Calculated properties

Crystal  Symmetry  Theory  Remark  Result
Y₃Si₅/InAs(001) interface  -  DFT (r2SCAN)  -  areal energy density of the interface 0.518 J/m2
hexagonal GaN(101̄0)/ilmenite-type CaSnO₃(011̄2) interface  -  r²SCAN+rVV10 with HSE06 band edges  -  valence band step from the substrate to the film 1.90 eV; conduction band step from the substrate to the film 0.293 eV
In0.125Ga0.875As/In0.5625Al0.3125Ga0.125P on In0.125Ga0.875As(001)  -  HSE06 + SOC  -  conduction band step from the first layer to the second layer 0.494 eV; valence band step from the second layer to the first layer 0.635 eV; calculated E_g(first layer) 1.05 eV; calculated E_g(second layer) 2.18 eV
In₀.₅₆₂₅Al₀.₁₈₇₅Ga₀.₂₅As/AlAs₀.₅Sb₀.₅ interface, (001) orientation, at the in-plane lattice constant of InP  -  HSE06 + SOC  -  conduction band step from the first layer to the second layer 0.757 eV; valence band step from the second layer to the first layer -0.0722 eV; calculated E_g(first layer) 0.882 eV; calculated E_g(second layer) 1.57 eV
monoclinic TaSb₂(001) on rhombohedral Al₂O₃(011̄2)  -  r²SCAN+rVV10  -  shortest nearest-neighbor distance across the interface 2.03 angstrom; interface dipole barrier 0.165 eV
TiCoB₃  Cmcm  DFT (r2SCAN)  -  mass density 5.66 g/cm3; decomposition energy ΔE_d (compound minus competing phases) 34 meV per atom; cohesion energy 6.35 eV atom⁻¹; DOS at the Fermi level 0.17 per eV per atom
orthorhombic SnS(100) on rhombohedral RbLuS₂(101̄4)  -  r²SCAN+rVV10  -  work of separation 0.463 J/m2; shortest nearest-neighbor distance across the interface 2.83 angstrom; interface dipole barrier 0.709 eV
tetragonal ZnF₂(100)/TiO₂(101) (I4₁/amd) interface  -  r²SCAN+rVV10 with HSE06 band edges  -  valence band step from the substrate to the film -1.58 eV; conduction band step from the substrate to the film 0.985 eV
bcc Mo(110) on Td-WTe₂(001)  -  r²SCAN+rVV10  -  work of separation 1.55 J/m2; shortest nearest-neighbor distance across the interface 2.71 angstrom; V_CPD -0.0651 eV
Sc₅Cu₂Bi  P4/mmm  DFT (r2SCAN)  -  site magnetic moment (max.) 0.71 μB; saturation magnetic polarisation J_s 0.00 T; modulus of the electron spin polarization P(E_F) 0.00 %; energy of the lowest non-ferromagnetic order relative to the ferromagnetic state -41 meV per magnetic atom
Pbcn FeAl3Si2(001) on Fm-3m SrS(100)  -  r²SCAN+rVV10  this method failed a lab check: work of separation  work of separation 1.40 J/m2
rock-salt KF(100) on rhombohedral KLaO₂(101̄4)  -  r²SCAN+rVV10  -  work of separation 0.791 J/m2; shortest nearest-neighbor distance across the interface 2.62 angstrom; interface dipole barrier -0.422 eV
P6/mmm BaAg5(0001) on Fm-3m BaF2(111)  -  r²SCAN+rVV10  -  shortest nearest-neighbor distance across the interface 2.59 angstrom; interface dipole barrier 0.421 eV
NaTaO₃/AgTaO₃ interface, (001) orientation, at the in-plane lattice constant of SrTiO₃  -  a dielectric-dependent hybrid + SOC  this method failed a lab check: barrier for electrons  conduction band step from the first layer to the second layer -0.253 eV
P6/mmm VB2(10-11) on Fm-3m Li3Sb(111)  -  r²SCAN+rVV10  -  shortest nearest-neighbor distance across the interface 2.14 angstrom; interface dipole barrier 2.08 eV
Ba₂BN₂F  Pnma  DFT (r2SCAN)  -  atomic volume 19.5 Å³/atom
hexagonal Ru(0001)/cubic BP(110) interface  -  r²SCAN+rVV10 with HSE06 band edges  this method failed a lab check: a barrier's change between two metals on one substrate  n-type Schottky barrier 1.19 eV; p-type Schottky barrier 0.758 eV
Fm-3m SrF2(110) on P63/mmc MoSe2(0001)  -  r²SCAN+rVV10  -  work of separation 0.292 J/m2; shortest nearest-neighbor distance across the interface 3.25 angstrom; interface dipole barrier -0.0949 eV
In₀.₉₃₇₅Ga₀.₀₆₂₅As/In₀.₁₈₇₅Al₀.₈₁₂₅As₀.₁₈₇₅Sb₀.₈₁₂₅ interface, (001) orientation, at the in-plane lattice constant of In₀.₈₇₅Al₀.₁₂₅As  -  HSE06 + SOC  -  conduction band step from the first layer to the second layer 1.30 eV; valence band step from the second layer to the first layer -0.274 eV; calculated E_g(first layer) 0.322 eV; calculated E_g(second layer) 1.35 eV
L10 NbIr(101) on cubic CaO(100)  -  r²SCAN+rVV10  this method failed a lab check: work of separation  work of separation 1.22 J/m2
In₃Hf₄O₁₂  R3  DFT-PBEsol  -  modulus of elasticity in shear 68 GPa; Young's modulus of elasticity 181 GPa
orthorhombic CaSO₄(010) on hexagonal CdS(112̄0)  -  r²SCAN+rVV10  -  work of separation 0.547 J/m2; shortest nearest-neighbor distance across the interface 2.42 angstrom; interface dipole barrier -0.328 eV
SnSe₂ monolayer/PtTe₂ interface  -  r²SCAN+rVV10 with HSE06 band edges  this method failed a lab check: a barrier's change between two contacts, against spectra  n-type Schottky barrier 0.173 eV; p-type Schottky barrier 1.26 eV
rhombohedral Sb(0001) on tetragonal ZrO₂(100), fit 3  -  r²SCAN+rVV10  -  shortest nearest-neighbor distance across the interface 3.17 angstrom; interface dipole barrier -0.127 eV